{"formula": "clean Ru(0001) + 11.9 Cl/nm²", "case": "recoil ejection of Cl from the surface, T = 0 K, cell area A = 0.76 nm², outward recoil ⊥ surface, outermost Cl bound to 1 surface Ru", "xc": "r²SCAN", "length of its Cl-Ru bond to the surface (before the kick) [Å]": 2.33, "Bader charge of the kicked Cl (before the kick) [e]": -0.44, "mean Bader charge of the Ru bonded to it (before the kick) [e]": 0.22}